DFT results

r2SCAN+rVV10 run on H adsorbed on clean Ge(100)-p(2×2) with tilted dimers, 7.8 atoms/nm², 1.28 nm² cell (remark: a rebuilt layer, which a real surface needn't reach; from a provisional projection) finished: average H–Ge ICOHP of added H bonded to 1 Ge = -6.04 eV, ⟨ICOBI⟩(H–Ge), added H, CN_Ge = 1 = 0.94